Computed values

Calculations on a Mo atom (bonded to 6 F, and to O of the surface) of intact adsorbed MoF6 on clean (1̄11)-oriented monoclinic HfO₂ surface (surface coverage 0.76 nm⁻²) with r2SCAN+rVV10 (remark: at best metastable, as a reacted form is lower) yield a smallest bonded Mo–F distance of 1.81 Å, a longest Mo–F bond of 2.11 Å, an adsorbate–surface Mo–O bond length of 1.84 Å and a z − z(top heavy atom of the adsorbate-free surface) of 1.5 Å.
Calculations on a Mo atom (in F5Mo; bonded to 5 F, and to N of the surface) of reacted MoF6 (split into F5H2MoN (with NH2 from the slab, with no bond to the surface) and F (on Si)) on Si₃N₄(0001) (β phase, NH₂: 6.0 nm⁻², NH: 6.0 nm⁻²) (surface coverage 0.67 nm⁻²) with r2SCAN+rVV10 (remark: other products may be lower) yield a smallest bonded Mo–F distance of 1.86 Å, a longest Mo–F bond of 1.87 Å, an adsorbate–surface Mo–N bond length of 1.87 Å and a z − z(top heavy atom of the adsorbate-free surface) of 2.6 Å.
With r2SCAN+rVV10, we obtain for a Mo atom (bonded to 6 F, and to Ru of the surface) of intact adsorbed MoF6 on clean Ru(0001) (surface coverage 0.99 nm⁻²) (remark: at best metastable, as a reacted form is lower) a smallest bonded Mo–F distance of 1.88 Å, a longest Mo–F bond of 2.10 Å, an adsorbate–surface Mo–Ru bond length of 2.47 Å and a z − z(top heavy atom of the adsorbate-free surface) of 2.1 Å.
With r2SCAN+rVV10, we obtain for a Mo atom (in F5Mo; bonded to 5 F, and to Rh of the surface) of the adsorbed product of the step MoF6 → MoF5* + F* on clean Rh(111) (surface coverage 1.01 nm⁻²) (remark: the product may have lower forms) a smallest bonded Mo–F distance of 1.84 Å, a longest Mo–F bond of 2.04 Å, an adsorbate–surface Mo–Rh bond length of 2.25 Å and a z − z(top heavy atom of the adsorbate-free surface) of 2.2 Å.